Computed values

| Crystal | Symmetry | Case | Theory | Remark | Result |
|---|---|---|---|---|---|
| monoclinic zirconia | P21/c | pair made of Ti substituting for Zr and F substituting for O, charge +1, on the O site with 3 Zr at 2.05 to 2.16 Å | r²SCAN | - | Bader charge of O (one atom 3.5 Å from the defect's centre) -1.36 e; Bader charge of Zr (one atom 3.8 Å from the defect's centre) 2.67 e; Bader charge of Zr (one atom 4.4 Å from the defect's centre) 2.66 e; Bader charge of O (one atom 5.2 Å from the defect's centre) -1.35 e |
| bare monoclinic HfO2(001) | - | surface O atom (bonded to H and 2 Hf; donating an H bond to O; level with the adsorbate-free surface's top heavy atom) beside reacted iPrOH (split into C3H7O (on Hf) and H (on O)), coverage 0.95 per nm² | r2SCAN on r2SCAN+rVV10 geometries | the surface is metastable, as it has a lower form; other products may be lower | Bader charge of O (ground state) -1.33 e; Bader charge of O (with the core hole, counting its charge) -0.81 e |